Calculated properties

| Compound | Space group | System | Method | Remark | Result |
|---|---|---|---|---|---|
| HfSiO4 | I41/amd | Ti on Hf's site next to a vacancy of Hf, charge 0 | r2SCAN | such values missed their lab check | O 1s XPS binding energy shift from the pristine host (initial-state approximation, one atom 2.9 Å away from the defect center) 2.50 eV; O 1s XPS binding energy shift from the pristine host (initial-state approximation, one atom 3.1 Å away from the defect center) 2.46 eV; initial-state O 1s BE shift vs. the perfect crystal (avg. of 2 atoms, 3.4 Å from defect center) 0.04 eV; O 1s XPS binding energy shift from the pristine host (initial-state approximation, one atom 3.7 Å away from the defect center) -0.72 eV; Si 2p XPS binding energy shift from the pristine host (initial-state approximation, one atom 3.8 Å away from the defect center) -0.53 eV; O 1s XPS binding energy shift from the pristine host (initial-state approximation, one atom 3.8 Å away from the defect center) 0.33 eV |
| T-phase (P4mm) KNbO3 (001) layer between two grounded Pt (001) contacts | - | 16 cation planes thick, ending in NbO2 below and KO above, fcc Pt strained to fit the film, abrupt single-domain model, polarized toward the top interface | r2SCAN+rVV10 | not checked against measurements | mid-film ε_⊥ (vs. bulk clamped to the film's in-plane lattice) 0.0 %; average out-of-plane polar displacement of cations relative to anions in the bulk 0.14 Å |